First-principles data

* ZrOs in Pm-3m: DFT (r2SCAN) DOS near E_F (about ±0.2 eV) 0.171 states/eV per atom, average electron speed at the Fermi level 9.708 10⁵ m/s
* theta-Al2O3 in C2/m, (001) surface, 16.5 Å film: DFT-PBE calculated VBM–CBM gap 2.8 eV [lab value: bulk Al2O3 (θ, C2/m): band gap = 7.4 eV]